{"compound": "MnPd14Sb", "space_group": "P4/mmm, No. 123", "method": "r2SCAN meta-GGA", "n(Mn 3d) per atom summed over filled states": 5.4, "band center ε_3d − EF of occupied Mn states [eV]": -2.99, "n(Pd 4d) per atom summed over filled states": 9.3, "band center ε_4d − EF of occupied Pd states [eV]": -2.56, "n(Sb 5s) per atom summed over filled states": 1.5, "band center ε_5s − EF of occupied Sb states [eV]": -10.41}
{"compound": "La2RhPt3Ge4", "space_group": "P-4m2, No. 115", "method": "r2SCAN meta-GGA", "n(Pt 5d) per atom summed over filled states": 8.9, "band center ε_5d − EF of occupied Pt states [eV]": -4.10, "n(Ge 4s) per atom summed over filled states": 1.4, "band center ε_4s − EF of occupied Ge states [eV]": -9.22, "n(Ge 4p) per atom summed over filled states": 2.7, "band center ε_4p − EF of occupied Ge states [eV]": -3.77}
{"compound": "Cr2VO5", "space_group": "I41/amd, No. 141", "method": "r²SCAN+U", "n(Cr 3d) per atom summed over filled states": 4.1, "VBM-referenced center of mass of the occupied Cr 3d partial DOS [eV]": -3.49, "n(V 3d) per atom summed over filled states": 3.0, "VBM-referenced center of mass of the occupied V 3d partial DOS [eV]": -4.52, "n(O 2p) per atom summed over filled states": 4.9, "VBM-referenced center of mass of the occupied O 2p partial DOS [eV]": -4.94}
{"compound": "La2GaSbO7", "space_group": "Imma, No. 74", "method": "r2SCAN meta-GGA", "n(O 2p) per atom summed over filled states": 4.9, "VBM-referenced center of mass of the occupied O 2p partial DOS [eV]": -2.22}